crystal	case	functional	remark	result
gas-phase reaction Al(iPr-amd)I2 → Al(CH3)I2 + CH3CH(CH3)NCNCH(CH3)CH3	iPr-amd: N,N'-diisopropylacetamidinate	RPBE//PBE0-D3(BJ)	not checked against measurements	298 K enthalpy of reaction 190.8 kJ mol⁻¹
SiCl(CH3)3 + HCOOH → Si(CH3)3(OCHO) + HCl (gas-phase protonolysis)	-	r2SCAN-D4//ωB97X-D3(BJ)	-	H(products) − H(reactants) at 298 K 6.6 kJ mol⁻¹
gas-phase reaction GaH3 + H2S → GaH2(SH) + H2	-	r2SCAN-D4//PBE0-D3(BJ)	not checked against measurements	molar enthalpy of reaction, Δ_rH_m, at 298 K -91.9 kJ mol⁻¹
gas-phase oxidative addition Rh(C2H4)2(acac) + SiH4 → RhH(C2H4)2(SiH3)(acac)	acac: acetylacetonate	ωB97M-V//ωB97X-D3(BJ)	this method missed its lab check on transition metals' reaction enthalpies	H(products) − H(reactants) at 298 K -5.1 kJ mol⁻¹; Gibbs free energy of reaction at 100 °C and 1 bar 47.0 kJ mol⁻¹; Gibbs free energy of reaction at 200 °C and 1 bar 61.0 kJ mol⁻¹; Gibbs free energy of reaction at 300 °C and 1 bar 74.9 kJ mol⁻¹; Gibbs free energy of reaction at 400 °C and 1 bar 88.7 kJ mol⁻¹
gas-phase reaction ZnI2 → Zn + I2	-	rev-vdW-DF2//PBE0-D3(BJ)	not checked against measurements	298 K enthalpy of reaction 227.5 kJ mol⁻¹
gas-phase reaction Bi(OiPr)3 → BiH(OiPr)2 + Me2CO	-	PBE0-D3(BJ)	not checked against measurements	molar enthalpy of reaction, Δ_rH_m, at 298 K 94.7 kJ mol⁻¹; ΔrS(298 K, 1 bar) 202 J/(mol K)
gas-phase reaction Sn(NiPr2)4 → Sn(NHiPr)(NiPr2)3 + propene	-	PBE0-D3(BJ)	not checked against measurements	molar enthalpy of reaction, Δ_rH_m, at 298 K 33.6 kJ mol⁻¹; ΔrS(298 K, 1 bar) 213 J/(mol K)
gas-phase reaction HfEtCl3 → HfHCl3 + C2H4	-	ωB97M(2)//PBE0-D3(BJ)	not checked against measurements	molar enthalpy of reaction, Δ_rH_m, at 298 K 141.1 kJ mol⁻¹
the gas-phase reaction Al(CH3CH(CH3)O)(CH3)2 + cyclo[NHSiH2NHSiH2] → Al(NHSiH2NHSiH2CH3)(CH3CH(CH3)O)(CH3)	second reactant: a molecular model of a silazane ring of two Si; surface modeled: silicon nitride	PBE0-D3(BJ)//ωB97X-D3(BJ)	not checked against measurements; the new group bends back onto the metal, which a surface may not allow; a structure keeps a stray imaginary mode	H(products) − H(reactants) at 298 K -169.2 kJ mol⁻¹
the gas-phase reaction InMe2(OiPr) + NH3 → InMe(NH2)(OiPr) + CH4	-	CCSD(T)//PBE0-D3(BJ)	not checked against measurements	molar enthalpy of reaction, Δ_rH_m, at 298 K -31.7 kJ mol⁻¹
gas-phase reaction BCl2(NEt2) → BCl2(NHEt) + C2H4	-	PBE0-D3(BJ)	not checked against measurements	molar enthalpy of reaction, Δ_rH_m, at 298 K 90.3 kJ mol⁻¹; ΔrS(298 K, 1 bar) 177 J/(mol K)
the gas-phase reaction SbH2(NiPr2) → SbH2(NHiPr) + propene	-	ωB97M(2)//PBE0-D3(BJ)	not checked against measurements	molar enthalpy of reaction, Δ_rH_m, at 298 K 64.7 kJ mol⁻¹